Simulation summary

Ra2ScPtO6 [Fm-3m, cubic], Cl at the O position, 1/24 substitution / HSE06 (remark: doubtful: the cells may be in different spin or electronic states, so their differences needn't come from the stated change) / substitution energy E_sub: 0.38 eV
Na2ZnPH [P21/m] / LDA (remark: doubtful: it includes the strain energy of another functional's geometry) / E_f: -0.37 eV atom⁻¹
Cu2BiO4 [C2/c, monoclinic] / rev-vdW-DF2 / mean density of states in a window of roughly ±0.4 eV centred on E_F: 0.453 states/eV per atom / spin polarisation in the vicinity of the Fermi level: 9.63 % / largest on-site spin moment: 0.107 Bohr magnetons
Ir2Co2NiAl5 [P2/m, monoclinic], (110) surface plane, 10.6 Å slab / BEEF-vdW / work function: 4.62 eV